[r2SCAN] Sc6Ru5Si (space group Cmmm): position of the reflectivity dip = 460 nm, dip reflectivity R_dip = 41 %
[r2SCAN] La2MgIr3P4 (space group P-4m2): position of the reflectivity dip = 480 nm, dip reflectivity R_dip = 35 %